Q: What does PET-OMAD-S (machine-learned potential) give for BaSiO3 (P212121) (+2.4% biaxial strain in the (001) plane)?
A: The volume is 16.4 Å³ per atom.